Simulation summary

[PBEsol] Y₂W₂S₉ (P-1, #2) (remark: doubtful): directionally averaged hole effective mass (harmonic mean) = 1.331 mₑ
[r2SCAN+SOC] Ta₂TiSi₃C₆ (P3m1, #156): formation energy = -0.1 eV atom⁻¹
[PBEsol] Li₂CdSiSe₂Te₂ (C2, #5): formation energy = -0.6 eV atom⁻¹
[HSE06+D3(BJ)] W₃MoS₅Se₃ (P3m1, #156): average volume per atom = 18 A^3/atom
[PBEsol] BeZnCd₄Se₆ (Cm, #8): effective mass of electrons = 0.09 mₑ
[r2SCAN+D3(BJ)] Hf₂PtS₄Se₂ (C2/m, #12) (remark: without LO-TO splitting): highest phonon wavenumber at q = 0 (without LO–TO splitting) = 333 cm^-1
[AM05] NaICl (P1): directionally averaged hole effective mass (harmonic mean) = 0.951 mₑ
[QSGW] MgO (magnesia) (Fm-3m, #225), ε_[110] = +1.6%, uniaxial: theoretical E_g^dir = 8.793 eV; vs measured: unstrained MgO (rocksalt, Fm-3m): band gap 7.5 eV (direct)
[HISS] GaSbNP (P3m1, #156): Voigt–Reuss–Hill shear modulus = 32.82 GPa, E_Hill = 85.64 GPa, elastic constant C11 = 144.1 GPa, elastic constant C12 = 73.53 GPa, elastic constant C13 = 30.34 GPa, elastic constant C33 = 116.0 GPa
[r2SCAN] Mg₂TiGeSe₆ (R3, #146): lowest zone-center optical phonon frequency (negative if imaginary) = 63.20 cm^-1
[r2SCAN] Be2Zn3Se5 (R3m): lowest zone-center optical phonon frequency (negative if imaginary) = 42.59 cm^-1
[r2SCAN] Ba₄N₂HI (R-3m, #166), ε_[0001] = +0.75%, uniaxial (remark: without LO-TO splitting): highest phonon wavenumber at q = 0 (without LO–TO splitting) = 706 cm^-1